Simulation summary

We ran DFT-PBEsol on the (100) surface of EuHBr (space group P4/nmm) (6.1 Å film) and found that its ionization potential is 2.29 eV.
We ran DFT-PBEsol on a (11-20)-oriented HgNa2K2As2 surface (space group R-3m, no. 166) (8.0 Å film) and found that its ionization potential is 3.13 eV.
We ran HSEsol on a (010)-oriented HgAgSI surface (space group P212121, no. 19) (7.6 Å film) and found that its ionization potential is 6.54 eV.
We ran DFT-PBEsol on a (100)-oriented Al2BAs3 surface (space group I-4m2, no. 119) (3.8 Å film) and found that its ionization potential is 5.03 eV.
We ran DFT-PBEsol on a (110)-oriented AuLa3S6 surface (space group P-1, no. 2) (10.7 Å film) (remark: doubtful: the cells may differ in a second way, such as a distortion that only some of them made, so their differences needn't come from the stated change) and found that its ionization potential is 5.42 eV.
When a nanosheet of ordered GeS1.5Se0.5 is calculated with hybrid DFT (HSE06), the ionization potential is 6.39 eV.
We ran DFT (r2SCAN) on the (010) surface of Bi3AsSe3 (space group P21/m) (10.5 Å film) and found that its ionization potential is 4.88 eV.
We ran r²SCAN+D3(BJ)-ATM on a (110)-oriented m-ZrO2 surface (10.9 Å film) and found that its ionization potential is 6.08 eV.